Simulation summary

formula, symmetry, system, method, result
GaN2Y, "I4_1/amd, No. 141", -, MACE-MPA-0+D3(BJ) (machine-learned potential), wavenumber of the lowest-lying optical phonon at the Brillouin zone centre (negative if imaginary) -236.2 1/cm
α-Ti, P63/mmc, -, DFT-LDA, wavenumber of the lowest-lying optical phonon at the Brillouin zone centre (negative if imaginary) 114.0 1/cm
Ge3Si3Sn2, "Cm, No. 8", -, PET-MAD-S 1.6 (machine-learned potential), wavenumber of the lowest-lying optical phonon at the Brillouin zone centre (negative if imaginary) 43.64 1/cm
S4SeZn5, "R3m, No. 160", -, PET-OMAD-S (machine-learned potential), wavenumber of the lowest-lying optical phonon at the Brillouin zone centre (negative if imaginary) 43.48 1/cm
cubic Cl3CsGe, -, -, CHGNet 0.3.0 (machine-learned potential), wavenumber of the lowest-lying optical phonon at the Brillouin zone centre (negative if imaginary) -126.3 1/cm
BiGaSe2Te, "R3m, No. 160", -, PET-MAD-S 1.6+D3(BJ) (machine-learned potential), wavenumber of the lowest-lying optical phonon at the Brillouin zone centre (negative if imaginary) -36.91 1/cm
Nb3CN2, Amm2, -, PET-OMat-S (machine-learned potential), wavenumber of the lowest-lying optical phonon at the Brillouin zone centre (negative if imaginary) 192.1 1/cm
MgSnZn2O4, P-42m, at 4 GPa, DFT (PBE), wavenumber of the lowest-lying optical phonon at the Brillouin zone centre (negative if imaginary) 97.38 1/cm
AgMg2Zn, "Fm-3m, No. 225", -, DFT (PBE), wavenumber of the lowest-lying optical phonon at the Brillouin zone centre (negative if imaginary) 86.82 1/cm
CFeMn2Sn, "P4/mmm, No. 123", -, SevenNet-0 (machine-learned potential), wavenumber of the lowest-lying optical phonon at the Brillouin zone centre (negative if imaginary) 69.30 1/cm
GeSi, "Pmma, No. 51", [001] axis strained uniaxially by +2.4%, PET-MAD-S 1.6 (machine-learned potential), wavenumber of the lowest-lying optical phonon at the Brillouin zone centre (negative if imaginary) 114.6 1/cm
CHf2N, "P-3m1, No. 164", -, DFT (PBE), wavenumber of the lowest-lying optical phonon at the Brillouin zone centre (negative if imaginary) 131.4 1/cm
Al4SSeTe2, "P3m1, No. 156", lattice parameters set to Ga4Te2SeS values, PBE+D3(BJ), wavenumber of the lowest-lying optical phonon at the Brillouin zone centre (negative if imaginary) 27.15 1/cm
Co8GeSi7, Pm, -, PET-OMat-S (machine-learned potential), wavenumber of the lowest-lying optical phonon at the Brillouin zone centre (negative if imaginary) 100.1 1/cm
In2GaAl4As7, Imm2, -, PET-OMAD-S (machine-learned potential), wavenumber of the lowest-lying optical phonon at the Brillouin zone centre (negative if imaginary) 41.78 1/cm
As2Ni, "C2/c, No. 15", -, DFT-LDA, wavenumber of the lowest-lying optical phonon at the Brillouin zone centre (negative if imaginary) 31.26 1/cm
YTiAl2O6, R3, -, MACE-MPA-0 (machine-learned potential), wavenumber of the lowest-lying optical phonon at the Brillouin zone centre (negative if imaginary) 154.7 1/cm
CaO3Pb, "I4/mcm, No. 140", -, MACE-MPA-0 (machine-learned potential), wavenumber of the lowest-lying optical phonon at the Brillouin zone centre (negative if imaginary) -188.2 1/cm
PtS2, -, isolated sheet, DFT (PBE), wavenumber of the lowest-lying optical phonon at the Brillouin zone centre (negative if imaginary) 291.0 1/cm
PTa, "I4_1md, No. 109", -, DFT (PBE), wavenumber of the lowest-lying optical phonon at the Brillouin zone centre (negative if imaginary) 137.1 1/cm
AsIn4P2Sb, "P-4m2, No. 115", "biaxial ε∥ = -0.75%, (001) plane", MACE-MPA-0 (machine-learned potential), wavenumber of the lowest-lying optical phonon at the Brillouin zone centre (negative if imaginary) 45.20 1/cm
GeSSe, -, "isolated sheet, uniaxial strain of +1.2% in the sheet plane, transverse to the shortest primitive vector", CHGNet 0.3.0 (machine-learned potential), wavenumber of the lowest-lying optical phonon at the Brillouin zone centre (negative if imaginary) 68.17 1/cm
AlCuNi, "Pmmm, No. 47", -, EAM (force field), wavenumber of the lowest-lying optical phonon at the Brillouin zone centre (negative if imaginary) -79.71 1/cm
O6TiY3, "P-62m, No. 189", -, MACE-MPA-0 (machine-learned potential), wavenumber of the lowest-lying optical phonon at the Brillouin zone centre (negative if imaginary) 100.3 1/cm
NbS2, -, isolated sheet, revPBE, wavenumber of the lowest-lying optical phonon at the Brillouin zone centre (negative if imaginary) 202.6 1/cm
zinc-blende CdTe, F-43m, -2% biaxial strain in the (001) plane, Stillinger-Weber (force field), wavenumber of the lowest-lying optical phonon at the Brillouin zone centre (negative if imaginary) 205.0 1/cm
Mg2AsI, R3m, on the lattice of Mg2AsBr, PBE+D3(BJ), wavenumber of the lowest-lying optical phonon at the Brillouin zone centre (negative if imaginary) 44.40 1/cm
Al2As2InP, "Imm2, No. 44", "biaxial ε∥ = +2.4%, (010) plane", DFT (PBE), wavenumber of the lowest-lying optical phonon at the Brillouin zone centre (negative if imaginary) 76.01 1/cm
Sb2Te3, -, "sheet, -3% biaxial strain in its plane", DFT-LDA, wavenumber of the lowest-lying optical phonon at the Brillouin zone centre (negative if imaginary) 49.59 1/cm
Mg3SeTe2, "P3m1, No. 156", -, DFT (PBEsol), wavenumber of the lowest-lying optical phonon at the Brillouin zone centre (negative if imaginary) 32.18 1/cm; ε∞ (isotropic average) 5.385; long-wavelength refractive index n∞ averaged over polarisation directions 2.321
Al2AsP, "P3m1, No. 156", [11-20] axis strained uniaxially by +1%, DFT-LDA, wavenumber of the lowest-lying optical phonon at the Brillouin zone centre (negative if imaginary) 48.90 1/cm; ε∞ (isotropic average) 8.877; long-wavelength refractive index n∞ averaged over polarisation directions 2.979
Ge4LiNa3, "Pnma, No. 62", -, PET-OMat-S+D3(BJ) (machine-learned potential), wavenumber of the lowest-lying optical phonon at the Brillouin zone centre (negative if imaginary) 30.11 1/cm